Crystal  Case  Functional  Remark  avg. bond length (stretching bonds) [Å]
OH-terminated amorphous SiO<sub>2</sub> (4.1 OH nm⁻²)  band of the Hf-O stretch of OH bonded to Hf (mixed with the motion of the slab's own bonds; the lower in wavenumber of 2 such; one mode per cell) at the reacting site after the step O-H* + O-Hf(OH)3* → (O)2Hf(OH)2* + H2O (earlier: HfCl4 binds at O-H and loses Cl as HCl, then H2O replaces the grafted group's Cl with OH, releasing HCl (three times)), 1.5 nm² supercell  rev-vdW-DF2  one small patch, and a learned potential made the glass; the product may have lower forms  1.989